Mo₃SnSe₈ [P6̄m2, no. 187] | GFN1-xTB (tight binding) (remark: doubtful: it relaxed to a cell whose proportions differ from the given one's by over 8%; without LO-TO splitting) | highest-frequency Γ mode without LO–TO splitting: 287 cm^-1
LiHg₂Si₂ [P4/mbm, no. 127], in the unit cell of LiRh₂Si₂ | PBE (remark: doubtful) | density of states N(E) averaged over approximately EF ± 0.2 eV: 0.256 states/eV per atom